{"formula": "InRuO4", "sg": "P2/c", "xc": "r²SCAN", "nearest-neighbour bond length d(Ru–O) [angstrom]": 1.88, "nearest-neighbour bond length d(In–O) [angstrom]": 2.13}
{"formula": "CaCu4As2", "sg": "P42/mnm, No. 136", "xc": "r²SCAN", "mean imaginary part of the interband dielectric function from 800 to 2500 nm": 14}
{"formula": "HfCoIrIn", "sg": "F-43m", "xc": "r²SCAN", "DOS at the Fermi level (SOC included) [per eV per atom]": 0.28}
{"formula": "CaAg3Al3", "sg": "P21/m", "xc": "r²SCAN", "average volume per atom [Å^3/atom]": 18.9}